DFT results

Si3N4, N PKA, β-Si3N4 structure, single trajectory of a PKA given 15.7 eV, initially on a threefold axis and coordinated by 3 Si, 182-atom supercell, T = 0 K, recoil direction [-0.17 -0.01 0.19 -1], 70° from the direction to a bonded neighbor, impact parameter 1.2 Å with the N atom 3.8 Å ahead
functional: r2SCAN molecular dynamics
PKA displacement at t = 26.3 fs: 2.02 Å
PKA displacement at t = 38.69 fs: 1.99 Å
PKA displacement at t = 59.15 fs: 2.00 Å
PKA displacement at t = 87.85 fs: 2.12 Å
PKA displacement at t = 129.96 fs: 2.43 Å
PKA displacement at t = 196.62 fs: 2.79 Å